Calculated properties

We ran PBE on aluminum substituting for silicon (Al_Si) (site 3 of 4) in monoclinic TiPt2NiSi4 (titanium platinum nickel silicide) (Pm, No. 6) (with 6.25% aluminum) and found that its N(E) within ~0.4 eV of E_F is 0.511 states/eV per atom.
When a neutral copper interstitial (Cu_i) in rhombohedral Al5N2P2As (R3m, No. 160) (cell size N_atoms = 30) is calculated with AM05, the N(E) within ~0.4 eV of E_F is 0.141 states/eV per atom.